{"formula": "HfF₄(-111) surface", "case": "reaction Hf* + 4 F* + Sn(acac)2(g) → Hf vacancy + HfF3(acac)(g) + SnF(acac)(g) at a top Hf atom (originally bonded to 6 F), 1.78 nm² cell", "xc": "HSE06-D3(BJ)//r²SCAN+rVV10", "remark": "r2SCAN+rVV10 missed its lab check on which materials etch", "overall reaction energy per atom removed [eV]": 2.27}
{"formula": "Hf adatom on a free-standing 1H-MoTe₂ monolayer containing a single top-layer Te vacancy", "case": "at the transition state for passing through", "xc": "r²SCAN+rVV10", "z coordinate relative to the sheet's mid-plane [Å]": -0.59, "Bader effective charge of Hf, positive for electron loss [e]": 1.50, "Hirshfeld-partitioned spin magnetization on Hf [μ_B]": 0.19, "net spin moment [μ_B]": 2, "shortest Hf-Mo distance [Å]": 2.71, "shortest Hf-Te distance [Å]": 2.71}
{"formula": "amorphous In-Ga oxide (In:Ga = 1:5)", "case": "O atom (neighbours Ga at 1.77 Å (which has 4 O), Ga at 1.82 Å (3 O); 2.96 Å from the defect) at an O vacancy (charge 0; the missing O was bonded to 3 Ga; nearest metals Ga at 1.5 Å, Ga at 1.5 Å, Ga at 3.4 Å, Ga at 3.7 Å and Ga at 3.7 Å), 1 eV broadening, energy scale calibrated to ZnO's measured peak", "xc": "LAK with a full core hole on r²SCAN geometries", "remark": "such values missed their lab check; a learned potential made the glass; includes a lasting rearrangement of the glass", "energy of the 5th of 5 peaks in the oxygen K-edge X-ray absorption spectrum [eV]": 546.5}
{"formula": "RuSi", "sg": "Pm-3m", "case": "Re migration by the vacancy mechanism, on Ru's site, paired with a vacancy of Ru, rich limits set by the pure elements or spontaneous vacancies, ignoring other compounds", "xc": "RPBE on r²SCAN geometries", "remark": "the same calculation in r2SCAN missed its lab check; diffusion in real samples may be far faster", "activation energy for diffusion including vacancy formation in the ruthenium-rich limit [eV]": 5.26, "activation energy for diffusion including vacancy formation in the silicon-rich limit [eV]": 4.79}
{"formula": "water attack on the Si–O bond in SiF₃–OGe(OH)₃, aided by H₃PO₄, in aqueous solution, a cluster representing oxide on SiGe", "case": "3 further explicit waters, etchant at 1 mol/L, associative path", "xc": "r²SCAN-D4/SMD//B3LYP-D4", "remark": "this method missed its lab check", "G(product complex) − G(separated reactants) at 25 °C [kJ/mol]": 17.1}
{"formula": "Si₀.₅Ge₀.₅(100)-(2×1) slab whose dimer atoms each carry one Cl", "case": "N atom (in FN; bonded to F, and to Si and Ge of the surface) of reacted NF3 (split into FN (on Ge and Si), F (on Si) and F (on Ge)), coverage 0.82 per nm²", "xc": "r²SCAN+rVV10", "remark": "one random arrangement of the alloy; other products may be lower", "r(N-F) [Å]": 1.45, "N–Si bond length to the surface [Å]": 1.73, "N–Ge bond length to the surface [Å]": 1.85, "height above the topmost non-hydrogen atom of the adsorbate-free surface [Å]": -1.6}
{"formula": "dissociation of adsorbed Al(CH₃CH(CH₂)CH₃)3 into adsorbed Al(CH₃CH(CH₂)CH₃)2 and CH₃CH(CH₂)CH₃ on Al/Ru-terminated RuAl(110)", "xc": "rev-vdW-DF2", "Al–C distance in the transition state, breaking bond [Å]": 3.21, "TS imaginary mode frequency with a frozen slab (absolute value) [cm-1]": 103, "transition-state net Bader charge of the adsorbate [e]": 0.27, "ZPE difference between transition state and initial state [eV]": -0.06}
{"formula": "amorphous multicomponent oxide with In, Ga and Zn cations in a mole ratio of 2:1:3", "case": "O atom (bonded to 4 In and 1 Zn at 2.10 to 2.53 Å), defect-free, quenched sample 7", "xc": "r²SCAN", "remark": "such values missed their lab check; a learned potential made the glass", "¹⁷O NMR quadrupolar coupling parameter C_Q [MHz]": -0.80, "η (EFG)": 0.44}